Calculated properties

## Cs3O10PU2 (C2/c)
r²SCAN shifted to the HSE06 gap+SOC results
static index of refraction (electronic only): 1.75
ion-clamped dielectric constant: 3.06
real refractive index (589 nm): 1.78
optical anisotropy Δn in the long-wavelength limit: 0.119
birefringence at 589 nm: 0.133
Abbe value: 35

## AuBa2Bi (Fm-3m)
r²SCAN shifted to the HSE06 gap+SOC results
static index of refraction (electronic only): 4.45
ion-clamped dielectric constant: 19.8
real refractive index (589 nm): 3.38
direct absorption edge (α = 1 μm⁻¹): 0.85 eV
calculated onset energy in excess of the band gap E_g: 0.29 eV
direct absorption edge (α = 10 μm⁻¹): 1.00 eV

## SrEuCu2Se2F2 (P4mm)
r²SCAN shifted to the HSE06 gap results
static index of refraction (electronic only): 2.29
ion-clamped dielectric constant: 5.25
real refractive index (589 nm): 2.43
optical anisotropy Δn in the long-wavelength limit: 0.124
birefringence at 589 nm: 0.178
direct absorption edge (α = 1 μm⁻¹): 2.64 eV

## CsF3K (P21/m)
r²SCAN shifted to the HSE06 gap results
static index of refraction (electronic only): 1.53
ion-clamped dielectric constant: 2.36
real refractive index (589 nm): 1.58
optical anisotropy Δn in the long-wavelength limit: 0.296
birefringence at 589 nm: 0.388
direct absorption edge (α = 1 μm⁻¹): 3.24 eV